PbLi8O6 [R-3, rhombohedral], ε = +1.6% along [0001], all other strain components zero
functional: WC
energy relative to the unstrained cell: 1.179 meV/atom
uniaxial stress, positive in tension: 2.434 GPa

WTiO4 [Cmmm], +2.4% uniaxial strain along [010]
functional: CHGNet 0.3.0 (machine-learned potential)
remark: doubtful: it relaxed to a cell whose proportions differ from the given one's by over 8%
energy relative to the unstrained cell: 3.223 meV/atom
uniaxial stress, positive in tension: 4.128 GPa

Li2PdH4 [I4/mmm], +3% biaxial strain in the (001) plane, other dimensions held
functional: r²SCAN
energy relative to the unstrained cell: 3.580 meV/atom
mean in-plane stress, positive in tension: 2.556 GPa

WAl4 [Cm], -0.5% biaxial strain in the (010) plane
functional: GGA-PBE
energy relative to the unstrained cell: 0.697 meV/atom
mean in-plane stress, positive in tension: -1.327 GPa

AlBaSi [P-6m2, hexagonal], under biaxial strain of -1% in the (0001) plane
functional: PET-OMAD-S (machine-learned potential)
energy relative to the unstrained cell: 2.145 meV/atom
mean in-plane stress, positive in tension: -1.330 GPa

Pb4SSe2Te [Cm, monoclinic], under biaxial strain of -1.5% in the (100) plane
functional: GGA-PBEsol
energy relative to the unstrained cell: 2.927 meV/atom
mean in-plane stress, positive in tension: -1.071 GPa

GaAl2P3 [Cc, monoclinic], under biaxial strain of -1.5% in the (001) plane
functional: r²SCAN+D3(BJ)
energy relative to the unstrained cell: 6.210 meV/atom
mean in-plane stress, positive in tension: -3.252 GPa

B27 TiSi, ε = +2% along [001], all other strain components zero
functional: MACE-MPA-0 (machine-learned potential)
energy relative to the unstrained cell: 4.827 meV/atom
uniaxial stress, positive in tension: 5.172 GPa

GaSc3Cu2O8 [R-3m, rhombohedral], under biaxial strain of -1.5% in the (11-20) plane
functional: MACE-MPA-0 (machine-learned potential)
energy relative to the unstrained cell: 3.965 meV/atom
mean in-plane stress, positive in tension: -3.587 GPa

LaP5 [P21/m, monoclinic], under biaxial strain of -0.75% in the (001) plane
functional: GGA-PBEsol
remark: doubtful: this method may have relaxed the cell to another structure than the given one
energy relative to the unstrained cell: 1.117 meV/atom
mean in-plane stress, positive in tension: -1.194 GPa

PdCo2 [Immm, orthorhombic], under biaxial strain of -3% in the (001) plane
functional: GGA-PBEsol
remark: doubtful
energy relative to the unstrained cell: 25.91 meV/atom

SrGa2As2 [P21/c], -3% biaxial strain in the (001) plane, other dimensions held
functional: MACE-MPA-0 (machine-learned potential)
energy relative to the unstrained cell: 12.77 meV/atom
mean in-plane stress, positive in tension: -2.895 GPa

TiCrCN [P4/mmm, tetragonal], -2% [100] uniaxial strain
functional: PET-OMat-S (machine-learned potential)
remark: not the ground state
energy relative to the unstrained cell: 3.064 meV/atom
uniaxial stress, positive in tension: -5.284 GPa

MgZn2O3 [I-4m2], +0.5% biaxial strain in the (100) plane
functional: GGA-PBE
energy relative to the unstrained cell: 0.424 meV/atom
mean in-plane stress, positive in tension: 1.079 GPa

SnTiS4 [I-4, tetragonal], -1.5% [001] uniaxial strain
functional: PET-OMAD-S (machine-learned potential)
energy relative to the unstrained cell: 0.240 meV/atom
uniaxial stress, positive in tension: -0.187 GPa

CuAu-ordered In0.5Ga0.5Sb [P-4m2, tetragonal], under biaxial strain of +1% in the (001) plane
functional: PBE+D3(BJ)
energy relative to the unstrained cell: 1.191 meV/atom
mean in-plane stress, positive in tension: 0.607 GPa

H2YGaO4 [Pm, monoclinic], under biaxial strain of -2% in the (001) plane
functional: GGA-PBE
energy relative to the unstrained cell: 5.340 meV/atom
mean in-plane stress, positive in tension: -4.104 GPa

ordered W0.5Mo0.5S2 [P-6m2, hexagonal], under biaxial strain of -3% in the (0001) plane
functional: PBE+D3(BJ)
energy relative to the unstrained cell: 31.02 meV/atom
mean in-plane stress, positive in tension: -9.864 GPa

ZnCd3Se2Te2 [P3m1, trigonal], -4.5% [0001] uniaxial strain
functional: GGA-PBEsol
energy relative to the unstrained cell: 10.64 meV/atom
uniaxial stress, positive in tension: -2.391 GPa

cubic VSrO3 [Pm-3m, cubic], under biaxial strain of +1.2% in the (110) plane
functional: SevenNet-0 (machine-learned potential)
energy relative to the unstrained cell: 1.801 meV/atom
mean in-plane stress, positive in tension: 2.059 GPa

PdRb2C2 [P-3m1, trigonal], under biaxial strain of -0.75% in the (0001) plane
functional: GGA-PBE
energy relative to the unstrained cell: 0.567 meV/atom
mean in-plane stress, positive in tension: -0.385 GPa

CdMgGe2P4 [I-4, tetragonal], under biaxial strain of -1.2% in the (001) plane
functional: PET-OMat-S (machine-learned potential)
energy relative to the unstrained cell: 1.904 meV/atom
mean in-plane stress, positive in tension: -1.128 GPa

MoS2, atomically thin sheet, +1% equibiaxial in-plane strain
functional: REBO (force field)
energy relative to the unstrained cell: 3.555 meV/atom
mean in-plane stress, positive in tension: 1.930 N/m

Ti4MoC5 [R-3m], +1.5% uniaxial strain along [0001]
functional: PET-MAD-S 1.6 (machine-learned potential)
energy relative to the unstrained cell: 2.549 meV/atom
uniaxial stress, positive in tension: 5.451 GPa

wurtzite BAs [P63mc, hexagonal], under biaxial strain of +2.4% in the (0001) plane
functional: MACE-MPA-0 (machine-learned potential)
energy relative to the unstrained cell: 17.07 meV/atom
mean in-plane stress, positive in tension: 7.939 GPa

AlVRe2 [F-43m], +3% uniaxial strain along [001], other dimensions held
functional: CHGNet 0.3.0 (machine-learned potential)
energy relative to the unstrained cell: 7.616 meV/atom
uniaxial stress, positive in tension: 5.321 GPa

rock-salt ZrN [Fm-3m], -1.2% biaxial strain in the (001) plane
functional: PET-MAD-S 1.6 (machine-learned potential)
energy relative to the unstrained cell: 5.909 meV/atom
mean in-plane stress, positive in tension: -6.749 GPa

HfPtSe4 [C2/m], -1% biaxial strain in the (100) plane
functional: vdW-DF-C09
energy relative to the unstrained cell: 1.657 meV/atom
mean in-plane stress, positive in tension: -1.147 GPa

Heusler Fe2MnSi, -1.2% [111] uniaxial strain
functional: MACE-MPA-0 (machine-learned potential)
energy relative to the unstrained cell: 1.812 meV/atom
uniaxial stress, positive in tension: -4.531 GPa

tetragonal GeO2, under biaxial strain of +1% in the (001) plane
functional: PET-OMat-S (machine-learned potential)
energy relative to the unstrained cell: 1.773 meV/atom
mean in-plane stress, positive in tension: 2.810 GPa

Li8GeO6 [R-3], +1.6% biaxial strain in the (0001) plane, other dimensions held
functional: GGA-PBEsol
energy relative to the unstrained cell: 2.677 meV/atom
mean in-plane stress, positive in tension: 3.972 GPa

TiZr2HfSi4 [Pm, monoclinic], under biaxial strain of +1% in the (001) plane
functional: PET-OMat-S (machine-learned potential)
energy relative to the unstrained cell: 2.680 meV/atom
mean in-plane stress, positive in tension: 2.510 GPa